Calculated properties

gaseous SiF(NMe2)2, name: bis(dimethylamido)fluorosilicon by ωB97M-V//ωB97X-D3(BJ) => weight of Si-centered 3p orbitals in the relaxed anion's excess-electron orbital 36 %, weight of N-centered 2p orbitals in the relaxed anion's excess-electron orbital 23 %, weight of Si-centered 3s orbitals in the relaxed anion's excess-electron orbital 23 %, weight of H-centered 1s orbitals in the relaxed anion's excess-electron orbital 5 %, RMS radius of the excess-electron orbital in the relaxed anion 2.0 Å
gaseous SiH2=NH, name: silanimine by ωB97M-V//ωB97X-D3(BJ) => weight of Si-centered 3p orbitals in the relaxed anion's excess-electron orbital 44 %, weight of N-centered 2p orbitals in the relaxed anion's excess-electron orbital 31 %, weight of Si-centered 3s orbitals in the relaxed anion's excess-electron orbital 10 %, weight of H-centered 1s orbitals in the relaxed anion's excess-electron orbital 7 %, proportion of the additional electron's orbital in the relaxed negative ion not described by the free atoms' occupied shells 7 %, RMS radius of the excess-electron orbital in the relaxed anion 2.0 Å
gaseous SiH2(vinyl), name: dihydrido(vinyl)silicon by ωB97M-V//ωB97X-D3(BJ) => weight of Si-centered 3p orbitals in the relaxed anion's excess-electron orbital 67 %, weight of Si-centered 3s orbitals in the relaxed anion's excess-electron orbital 17 %, weight of C-centered 2p orbitals in the relaxed anion's excess-electron orbital 10 %, weight of H-centered 1s orbitals in the relaxed anion's excess-electron orbital 5 %, RMS radius of the excess-electron orbital in the relaxed anion 1.9 Å
gaseous SiH2(SiMe3), name: dihydrido(trimethylsilyl)silicon by ωB97M-V//ωB97X-D3(BJ) => weight of Si-centered 3p orbitals in the relaxed anion's excess-electron orbital 75 %, weight of Si-centered 3s orbitals in the relaxed anion's excess-electron orbital 16 %, RMS radius of the excess-electron orbital in the relaxed anion 1.9 Å
gaseous SiF, name: fluorosilylidyne radical by ωB97M-V//ωB97X-D3(BJ) => weight of Si-centered 3p orbitals in the relaxed anion's excess-electron orbital 93 %, weight of F-centered 2p orbitals in the relaxed anion's excess-electron orbital 5 %, RMS radius of the excess-electron orbital in the relaxed anion 2.1 Å
gaseous SiF3(OSiH3), name: trifluoro(siloxy)silane by ωB97M-V//ωB97X-D3(BJ) (remark: the ion is at best metastable) => weight of Si-centered 3p orbitals in the relaxed anion's excess-electron orbital 34 %, weight of Si-centered 3s orbitals in the relaxed anion's excess-electron orbital 27 %, weight of O-centered 2p orbitals in the relaxed anion's excess-electron orbital 13 %, weight of F-centered 2p orbitals in the relaxed anion's excess-electron orbital 11 %, proportion of the additional electron's orbital in the relaxed negative ion not described by the free atoms' occupied shells 10 %, RMS radius of the excess-electron orbital in the relaxed anion 1.8 Å
gaseous SiCl(OH)2, name: chlorodihydroxosilicon by ωB97M-V//ωB97X-D3(BJ) => weight of Si-centered 3p orbitals in the relaxed anion's excess-electron orbital 36 %, weight of Si-centered 3s orbitals in the relaxed anion's excess-electron orbital 35 %, weight of Cl-centered 3p orbitals in the relaxed anion's excess-electron orbital 11 %, weight of O-centered 2p orbitals in the relaxed anion's excess-electron orbital 7 %, weight of H-centered 1s orbitals in the relaxed anion's excess-electron orbital 6 %, RMS radius of the excess-electron orbital in the relaxed anion 1.8 Å
gaseous Si5H12, name: neopentasilane by ωB97M-V//ωB97X-D3(BJ) => weight of Si-centered 3p orbitals in the relaxed anion's excess-electron orbital 53 %, weight of Si-centered 3s orbitals in the relaxed anion's excess-electron orbital 29 %, weight of H-centered 1s orbitals in the relaxed anion's excess-electron orbital 12 %, proportion of the additional electron's orbital in the relaxed negative ion not described by the free atoms' occupied shells 7 %, RMS radius of the excess-electron orbital in the relaxed anion 2.7 Å
gaseous Si(SiMe3)F3, name: trifluoro(trimethylsilyl)silane by ωB97M-V//ωB97X-D3(BJ) (remark: the ion is at best metastable) => weight of Si-centered 3p orbitals in the relaxed anion's excess-electron orbital 47 %, weight of Si-centered 3s orbitals in the relaxed anion's excess-electron orbital 21 %, weight of F-centered 2p orbitals in the relaxed anion's excess-electron orbital 8 %, weight of C-centered 2p orbitals in the relaxed anion's excess-electron orbital 6 %, proportion of the additional electron's orbital in the relaxed negative ion not described by the free atoms' occupied shells 13 %, RMS radius of the excess-electron orbital in the relaxed anion 2.2 Å
gaseous Si(nPr)F2, name: difluoro(propyl)silicon by ωB97M-V//ωB97X-D3(BJ) => weight of Si-centered 3p orbitals in the relaxed anion's excess-electron orbital 43 %, weight of Si-centered 3s orbitals in the relaxed anion's excess-electron orbital 26 %, weight of C-centered 2p orbitals in the relaxed anion's excess-electron orbital 12 %, weight of F-centered 2p orbitals in the relaxed anion's excess-electron orbital 10 %, proportion of the additional electron's orbital in the relaxed negative ion not described by the free atoms' occupied shells 5 %, RMS radius of the excess-electron orbital in the relaxed anion 1.9 Å